Calculated properties

DFT-r2SCAN run on Ca2La3NpN6 (P-1) finished: principal EFG component Vzz at the Ca site = -1.34 ×10²¹ V/m², Ca quadrupolar asymmetry parameter ηQ = 0.88, abs(CQ) for Ca = 1.32 MHz, highest-frequency Ca NQR line = 0.260 MHz
r²SCAN+rVV10 run on BaAu2SnSe4 (I222) finished: principal EFG component Vzz at the Ba site = -5.14 ×10²¹ V/m², Ba quadrupolar asymmetry parameter ηQ = 0.79, abs(CQ) for Ba = 29.3 MHz, highest-frequency Ba NQR line = 16.1 MHz, principal EFG component Vzz at the Sn site = 1.62 ×10²¹ V/m², Sn quadrupolar asymmetry parameter ηQ = 0.09
DFT-r2SCAN run on Sn2Na3ClF6 (R-3c, #167) finished: principal EFG component Vzz at the Sn site = -27.1 ×10²¹ V/m², Sn quadrupolar asymmetry parameter ηQ = 0.00, principal EFG component Vzz at the Cl site = -1.08 ×10²¹ V/m², Cl quadrupolar asymmetry parameter ηQ = 0.00, abs(CQ) for Cl = 2.13 MHz, highest-frequency Cl NQR line = 1.06 MHz
r²SCAN+rVV10 run on InPd3Sb8 (R-3, #148) finished: principal EFG component Vzz at the Pd site = -2.39 ×10²¹ V/m², Pd quadrupolar asymmetry parameter ηQ = 0.47, abs(CQ) for Pd = 38.1 MHz, highest-frequency Pd NQR line = 11.0 MHz, principal EFG component Vzz at the In site = 0.17 ×10²¹ V/m², In quadrupolar asymmetry parameter ηQ = 0.00
DFT-r2SCAN run on NiCoMg2Ge2 (Ibam, #72) finished: principal EFG component Vzz at the Mg site = -0.91 ×10²¹ V/m², Mg quadrupolar asymmetry parameter ηQ = 0.07, abs(CQ) for Mg = 4.39 MHz, highest-frequency Mg NQR line = 1.32 MHz, principal EFG component Vzz at the Co site = -0.31 ×10²¹ V/m², Co quadrupolar asymmetry parameter ηQ = 0.21
r²SCAN+rVV10 run on C5H10ErNO8 (P21, #4) finished: principal EFG component Vzz at the N site = 2.32 ×10²¹ V/m², N quadrupolar asymmetry parameter ηQ = 0.34, abs(CQ) for N = 1.15 MHz, highest-frequency N NQR line = 0.959 MHz
DFT-r2SCAN run on InAgTeS4 (Imma, #74) finished: principal EFG component Vzz at the Ag site = -2.31 ×10²¹ V/m², Ag quadrupolar asymmetry parameter ηQ = 0.98, principal EFG component Vzz at the In site = 4.55 ×10²¹ V/m², In quadrupolar asymmetry parameter ηQ = 0.52, abs(CQ) for In = 84.9 MHz, highest-frequency In NQR line = 13.8 MHz
r²SCAN+U+rVV10 run on Rb2MoOBr5 (I4mm) finished: principal EFG component Vzz at the Rb site = 2.24 ×10²¹ V/m², Rb quadrupolar asymmetry parameter ηQ = 0.35, abs(CQ) for Rb = 7.23 MHz, highest-frequency Rb NQR line = 3.69 MHz, principal EFG component Vzz at the Mo site = -3.64 ×10²¹ V/m², Mo quadrupolar asymmetry parameter ηQ = 0.00
r²SCAN+U run on VSiO9P2 (P4/ncc, #130) finished: principal EFG component Vzz at the P site = -5.86 ×10²¹ V/m², P quadrupolar asymmetry parameter ηQ = 0.73
DFT-r2SCAN run on PtRu2Ti3 (P4/mmm, #123) finished: principal EFG component Vzz at the Ru site = -0.54 ×10²¹ V/m², Ru quadrupolar asymmetry parameter ηQ = 0.00, abs(CQ) for Ru = 6.06 MHz, highest-frequency Ru NQR line = 1.82 MHz
DFT-r2SCAN run on Ni2Sc3Y (Pmc21, #26) finished: principal EFG component Vzz at the Y site = 5.03 ×10²¹ V/m², Y quadrupolar asymmetry parameter ηQ = 0.94
DFT-r2SCAN run on CoIr3Ga4 (I4/mmm) finished: principal EFG component Vzz at the Co site = 1.24 ×10²¹ V/m², Co quadrupolar asymmetry parameter ηQ = 0.02, abs(CQ) for Co = 12.6 MHz, highest-frequency Co NQR line = 2.71 MHz, principal EFG component Vzz at the Ga site = 1.43 ×10²¹ V/m², Ga quadrupolar asymmetry parameter ηQ = 0.36
DFT-r2SCAN run on Pd8V2Ta (C2/m, #12) finished: principal EFG component Vzz at the Ta site = 4.79 ×10²¹ V/m², Ta quadrupolar asymmetry parameter ηQ = 0.99, abs(CQ) for Ta = 367 MHz, highest-frequency Ta NQR line = 70.4 MHz, principal EFG component Vzz at the V site = -0.78 ×10²¹ V/m², V quadrupolar asymmetry parameter ηQ = 0.88
r²SCAN+rVV10 run on Sr3SiH2 (Cmcm, #63) finished: principal EFG component Vzz at the Si site = -2.48 ×10²¹ V/m², Si quadrupolar asymmetry parameter ηQ = 0.33, principal EFG component Vzz at the H site = -0.07 ×10²¹ V/m², H quadrupolar asymmetry parameter ηQ = 0.32, abs(CQ) for H = 0.0048 MHz, highest-frequency H NQR line = 0.004 MHz
DFT-r2SCAN run on BeFrPO4 (Pnma, #62) finished: principal EFG component Vzz at the Fr site = 11.8 ×10²¹ V/m², Fr quadrupolar asymmetry parameter ηQ = 0.04, principal EFG component Vzz at the Be site = -0.10 ×10²¹ V/m², Be quadrupolar asymmetry parameter ηQ = 0.39, abs(CQ) for Be = 0.128 MHz, highest-frequency Be NQR line = 0.066 MHz
DFT-r2SCAN run on AlPt3La2Ge4 (P-4m2, #115) finished: principal EFG component Vzz at the La site = 5.59 ×10²¹ V/m², La quadrupolar asymmetry parameter ηQ = 0.33, abs(CQ) for La = 27.9 MHz, highest-frequency La NQR line = 5.90 MHz, principal EFG component Vzz at the Al site = -2.00 ×10²¹ V/m², Al quadrupolar asymmetry parameter ηQ = 0.00
DFT-r2SCAN run on PdAg2P2O7 (C2/c, #15) finished: principal EFG component Vzz at the Ag site = 7.80 ×10²¹ V/m², Ag quadrupolar asymmetry parameter ηQ = 0.80, principal EFG component Vzz at the P site = 5.24 ×10²¹ V/m², P quadrupolar asymmetry parameter ηQ = 0.47
DFT-r2SCAN run on AgYSrS3 (Pnma, #62) finished: principal EFG component Vzz at the Ag site = 3.34 ×10²¹ V/m², Ag quadrupolar asymmetry parameter ηQ = 0.64, principal EFG component Vzz at the Sr site = -1.54 ×10²¹ V/m², Sr quadrupolar asymmetry parameter ηQ = 0.97, abs(CQ) for Sr = 11.4 MHz, highest-frequency Sr NQR line = 1.74 MHz
r²SCAN+U run on RbPuO5As (C2/c, #15) finished: principal EFG component Vzz at the Rb site = -5.65 ×10²¹ V/m², Rb quadrupolar asymmetry parameter ηQ = 0.63, abs(CQ) for Rb = 18.2 MHz, highest-frequency Rb NQR line = 9.71 MHz, principal EFG component Vzz at the As site = -1.09 ×10²¹ V/m², As quadrupolar asymmetry parameter ηQ = 0.78
DFT-r2SCAN run on Zn15Zr2Mg2 (R-3m, #166) finished: principal EFG component Vzz at the Mg site = -0.16 ×10²¹ V/m², Mg quadrupolar asymmetry parameter ηQ = 0.00, abs(CQ) for Mg = 0.760 MHz, highest-frequency Mg NQR line = 0.228 MHz, principal EFG component Vzz at the Zr site = 0.99 ×10²¹ V/m², Zr quadrupolar asymmetry parameter ηQ = 0.00
r²SCAN+rVV10 run on Bi2Ba7AsO2 (I4/mmm, #139) finished: principal EFG component Vzz at the Bi site = -11.0 ×10²¹ V/m², Bi quadrupolar asymmetry parameter ηQ = 0.00, abs(CQ) for Bi = 112 MHz, highest-frequency Bi NQR line = 18.7 MHz, principal EFG component Vzz at the As site = -2.54 ×10²¹ V/m², As quadrupolar asymmetry parameter ηQ = 0.00
DFT-r2SCAN run on AgBiW2O8 (I-4) finished: principal EFG component Vzz at the Ag site = -1.72 ×10²¹ V/m², Ag quadrupolar asymmetry parameter ηQ = 0.00, principal EFG component Vzz at the Bi site = -2.23 ×10²¹ V/m², Bi quadrupolar asymmetry parameter ηQ = 0.00, abs(CQ) for Bi = 22.7 MHz, highest-frequency Bi NQR line = 3.79 MHz
DFT-r2SCAN run on Sn2NiCa (Cmcm, #63) finished: principal EFG component Vzz at the Ca site = -1.38 ×10²¹ V/m², Ca quadrupolar asymmetry parameter ηQ = 0.84, abs(CQ) for Ca = 1.36 MHz, highest-frequency Ca NQR line = 0.269 MHz, principal EFG component Vzz at the Ni site = 2.18 ×10²¹ V/m², Ni quadrupolar asymmetry parameter ηQ = 0.10
DFT-r2SCAN run on NiBaSi2 (Pmmn, #59) finished: principal EFG component Vzz at the Ba site = -7.59 ×10²¹ V/m², Ba quadrupolar asymmetry parameter ηQ = 0.73, abs(CQ) for Ba = 43.3 MHz, highest-frequency Ba NQR line = 23.5 MHz, principal EFG component Vzz at the Ni site = -1.00 ×10²¹ V/m², Ni quadrupolar asymmetry parameter ηQ = 0.06
DFT-r2SCAN run on Pt8W (I4/mmm, #139) finished: principal EFG component Vzz at the W site = -3.91 ×10²¹ V/m², W quadrupolar asymmetry parameter ηQ = 0.00
DFT-r2SCAN run on Mg6Ac2Si3 (P-62m, #189) finished: principal EFG component Vzz at the Ac site = -11.6 ×10²¹ V/m², Ac quadrupolar asymmetry parameter ηQ = 0.00, principal EFG component Vzz at the Si site = -0.92 ×10²¹ V/m², Si quadrupolar asymmetry parameter ηQ = 0.90
DFT-r2SCAN run on CdBa2Ge2O7 (P-421m, #113) finished: principal EFG component Vzz at the Ge site = 8.99 ×10²¹ V/m², Ge quadrupolar asymmetry parameter ηQ = 0.87, abs(CQ) for Ge = 42.6 MHz, highest-frequency Ge NQR line = 6.64 MHz
r²SCAN+rVV10 run on C12H10Br2N2 (P21/c, #14) finished: principal EFG component Vzz at the N site = -9.63 ×10²¹ V/m², N quadrupolar asymmetry parameter ηQ = 0.25, abs(CQ) for N = 4.76 MHz, highest-frequency N NQR line = 3.87 MHz, principal EFG component Vzz at the Br site = 70.8 ×10²¹ V/m², Br quadrupolar asymmetry parameter ηQ = 0.06
DFT-r2SCAN run on lanthanum(III) oxide (R-3, #148) finished: principal EFG component Vzz at the O site = 1.82 ×10²¹ V/m², O quadrupolar asymmetry parameter ηQ = 0.31, abs(CQ) for O = 1.13 MHz, highest-frequency O NQR line = 0.333 MHz
DFT-r2SCAN run on MnWV2 (P4/mmm, #123) finished: principal EFG component Vzz at the Mn site = -2.48 ×10²¹ V/m², Mn quadrupolar asymmetry parameter ηQ = 0.00, abs(CQ) for Mn = 19.8 MHz, highest-frequency Mn NQR line = 5.95 MHz
DFT-r2SCAN run on Au2AgTa (P4/mmm, #123) finished: principal EFG component Vzz at the Ta site = 11.4 ×10²¹ V/m², Ta quadrupolar asymmetry parameter ηQ = 0.00, abs(CQ) for Ta = 875 MHz, highest-frequency Ta NQR line = 188 MHz, principal EFG component Vzz at the Ag site = 1.92 ×10²¹ V/m², Ag quadrupolar asymmetry parameter ηQ = 0.00
DFT-r2SCAN run on Rh3LiK4O8 (R-3m, #166) finished: principal EFG component Vzz at the Li site = 0.142 ×10²¹ V/m², Li quadrupolar asymmetry parameter ηQ = 0.07, abs(CQ) for Li = 0.137 MHz, highest-frequency Li NQR line = 0.069 MHz, principal EFG component Vzz at the Rh site = -4.13 ×10²¹ V/m², Rh quadrupolar asymmetry parameter ηQ = 0.84